First-principles data

Formula & Symmetry & System & Functional & Remark & Result & measured \\
\hline
SnB$_2$TiO$_6$ & R-3 & -0.8% biaxial strain in the (11-20) plane & r2SCAN & - & unit-cell edge length c 15.94 Å; mass per unit volume 4.288 g/cm3; nearest-neighbor distance averaged over all atoms 1.543 Å; minimum first-shell distance around B 1.372 Å; largest B–ligand distance in the first coordination shell 1.373 Å; out-of-plane strain normal to (11-20) 0.497 % & - \\
AlInWO6 & P312, No. 149 & under biaxial strain of +2% in the (10-10) plane & r2SCAN & - & unit-cell edge length c 4.451 Å; mass per unit volume 7.229 g/cm3; nearest-neighbor distance averaged over all atoms 1.954 Å; minimum first-shell distance around O 1.916 Å; largest O–ligand distance in the first coordination shell 2.175 Å; out-of-plane strain normal to (10-10) -1.501 % & - \\
chalcopyrite ZnSiP2 & I-42d & +0.8% uniaxial strain along [100] & r2SCAN & - & unit-cell edge length c 10.43 Å; mass per unit volume 3.409 g/cm3; nearest-neighbor distance averaged over all atoms 2.282 Å; minimum first-shell distance around Zn 2.364 Å; largest Zn–ligand distance in the first coordination shell 2.365 Å; mean ε$_{trans}$ -0.237 % & unstrained ZnSiP2 (chalcopyrite, I-42d): a = 5.399, c = 10.435 Å (single crystal, 298 K, mean of two crystals), density = 3.393 g/cm³ (single crystal, 298 K, X-ray density) \\
Ta$_6$AgPd$_3$ & Amm2 & - & r2SCAN & doubtful: two programs disagree under PBEsol & unit-cell edge length c 15.54 Å & - \\